Si(100)-(2×1):F with one F on each dimer atom, etch step (*O)2(*SiF)SiF + F(g) → (*O)(*SiF)SiF2 + *O• (F• breaking the Si-O back bond, from the Si side; O inserted in two of its back bonds), A = 1.18 nm² per surface cell by r2SCAN+rVV10 (remark: its electronic state is in doubt; the saddle covers only a later part of the step) => r(Si-F) at the TS, bond formed 1.69 Å, Si-O separation at the saddle point (bond broken in the reaction) 1.84 Å, minimum possible magnitude of the TS imaginary frequency 105 cm⁻¹
single-silanol-terminated (101) surface of α-cristobalite SiO2 with a hydroxyl density of 4.9 nm⁻², etch step (*O)2(*S)SiF + HF(g) + H2O(g) → (*O)2SiF2 + *SH + H2O(g) (HF breaking the Si-S back bond, with H2O as the proton's relay; S in place of one of the site's O neighbours), 1.63 nm² slab model by r2SCAN+rVV10 => Si-F distance at the transition state (a bond that the reaction forms) 1.66 Å, O-H distance at the transition state (a bond that the reaction forms) 0.97 Å, S-H distance at the transition state (a bond that the reaction forms) 1.57 Å, scissile F–H bond length in the transition structure 2.10 Å, scissile O–H bond length in the transition structure 1.31 Å, scissile Si–S bond length in the transition structure 2.37 Å